(11-20)-oriented BaCuSi surface (P-6m2), 12.3-Å-thick slab by PBEsol → surface energy γ 0.9 J m-2
B5Ga2P6Sb (R3m), neutral Ga monovacancy (4-fold site), 42 atoms per supercell, pure elements as reference by PBEsol → E_form 1.4 eV
Ti2RuAu (P4/mmm), Zr substituting for Ti, 1 in 16 by r²SCAN+SOC → ΔE_sub 0.0 eV
ordered Ba0.5Sr0.5Te (R3m) by PBEsol+D3(BJ) (remark: doubtful: it includes the strain energy of another functional's geometry) → ΔEf -1.8 eV per atom
LaAu3As2 (P-1), Ba substituting for La, 1 in 4 by BEEF-vdW → average DOS within approximately ±0.4 eV of the Fermi level 0.253 states/eV per atom
(110)-oriented CoGeZr2 surface (P2_1/m), 9.0-Å-thick slab by r2SCAN → surface energy γ 2.1 J m-2
RhAl4Ge (I41/amd), (110) surface, 4.2 Å film by PBEsol → surface energy γ 1.3 J m-2
thallium tin trichloride (R-3), Ga incorporated on the Sn sublattice, 1 in every 6 substituted by RS-DDH (remark: doubtful) → calculated largest eigenvalue gap in the neighborhood of the Fermi level 2.004 eV
CsGdSe2 (R-3m) by HSE06 → calculated bandgap 2.4 eV
(11-20)-oriented LiLuTe2 surface (P-3m1), 4.2-Å-thick slab by PET-MAD-S 1.6 (machine-learned potential) → surface energy γ 0.3 J m-2
As2NNi2Sr2 (C2/m), Sn incorporated on the As sublattice, 1 in every 8 substituted by mBEEF (remark: doubtful: it includes the strain energy of another functional's geometry) → ΔE_sub 0.8 eV
Cr3Ru (P4/mmm) by PBEsol → lowest optical phonon frequency at Γ (imaginary shown as negative) 159.8 cm⁻¹
(100)-oriented AlLaZn3 surface (I4mm), 4.3-Å-thick slab by PBEsol → calculated bandgap 0.0 eV
B2Nb3 (P4/mbm), Zn incorporated on the Nb sublattice (12-fold site), 1 in every 18 substituted by MACE-MPA-0 (machine-learned potential) → ΔE_sub 1.2 eV
Pd4Sn7Sr3 (P-1), neutral Sn monovacancy (12-fold site), 28 atoms per supercell, pure elements as reference by PBEsol → E_form 1.3 eV
FeNbScSi2 (C2/m) by LDA → average DOS within approximately ±0.4 eV of the Fermi level 0.773 states/eV per atom
HfNbZn8Zr2 (Cm), neutral Zr monovacancy (next to 1 Hf, 12 Zn and 3 Zr), 36 atoms per supercell, pure elements as reference by HSE06 (remark: doubtful: it includes the strain energy of another functional's geometry) → E_form 1.5 eV
C3Ge3Si4Sn2 (P1), neutral Si monovacancy (site 4 of 4), 24 atoms per supercell, pure elements as reference by r2SCAN → E_form -0.2 eV
Heusler AlNi2V, Cu incorporated on the Ni sublattice, 1 in every 16 substituted by r²SCAN+rVV10 → average DOS within approximately ±0.4 eV of the Fermi level 0.881 states/eV per atom
Ag4LaZn (F-43m), Ni incorporated on the Ag sublattice, 1 in every 16 substituted by r²SCAN+rVV10 → average DOS within approximately ±0.4 eV of the Fermi level 0.474 states/eV per atom
AlB4Mo (Immm), F incorporated on the B sublattice, 1 in every 16 substituted by r²SCAN+SOC (remark: doubtful: it includes the strain energy of another functional's geometry) → ΔE_sub 0.3 eV
(010)-oriented Au3Sn2 surface (Fdd2), 3.5-Å-thick slab by TM → average DOS within approximately ±0.2 eV of the Fermi level 0.510 states/eV per atom
STeW (F-43m), Br incorporated on the S sublattice, 1 in every 16 substituted by HSE06 (remark: doubtful: the cells may differ in a second way, such as a distortion that only some of them made, so their differences needn't come from the stated change) → average DOS within approximately ±0.4 eV of the Fermi level 0.438 states/eV per atom
Ge3Y5 (P6_3/mcm), neutral interstitial Xe atom, germanium-rich, 32 atoms/cell by PBEsol → E_form 3.4 eV
Fe2Sb3 (R-3c) by PET-OMat-S (machine-learned potential) → ΔEf 0.0 eV per atom
Ge2PdRhSr (I-4m2), neutral Sr monovacancy, 25 atoms per supercell, pure elements as reference by r2SCAN → E_form 3.3 eV
Hf3MnIr2 (P4/mmm), (110) surface, 6.9 Å film by r2SCAN → E_vac − EF 4.2 eV
Fe3Ge (Pm-3m), Zn incorporated on the Ge sublattice, 25% Zn doping by PBEsol → average DOS within approximately ±0.4 eV of the Fermi level 0.696 states/eV per atom, DOS spin polarization near EF -41.97 %, total magnetization of the cell 26.6 μ_B, maximum local spin moment 2.276 μ_B
AsHf2 (P4/nmm) by TPSS → optical constant n at 589 nm 3.374, optical constant n at 193 nm 1.863, extinction coefficient k at 193 nm 2.461
AlCaPt2Sc (I-4m2), neutral Al monovacancy, supercell size: 45 atoms by r2SCAN → average DOS within approximately ±0.4 eV of the Fermi level 0.529 states/eV per atom
(010)-oriented FK2N2 surface (C2/m), 5.7-Å-thick slab by HSE06 → calculated bandgap 0.0 eV
orthorhombic calcium metagermanate perovskite, Te incorporated on the Ca sublattice, 1 in every 8 substituted by HSE06 → ΔE_sub 8.8 eV